{"formula": "MgMnRhPt", "case": "(110) film, about 9 Å thick, with Zn for the outermost Mg", "xc": "r2SCAN", "calculated VBM–CBM gap [eV]": 0.0}
{"formula": "Ag4Al3", "case": "(100) surface slab, about 11 Å thick ({211} on the underlying cubic axes), with Li for the outermost Ag", "xc": "HSE12s", "calculated VBM–CBM gap [eV]": 0.0}
{"formula": "(001)-oriented K2TiBr4I2 surface", "sg": "C2/m", "case": "6.2 Å film", "xc": "r2SCAN", "calculated VBM–CBM gap [eV]": 1.5}
{"formula": "CaLa2Ni2", "sg": "Cmmm", "case": "(100) surface, 4.1 Å film", "xc": "r2SCAN", "calculated VBM–CBM gap [eV]": 0.0}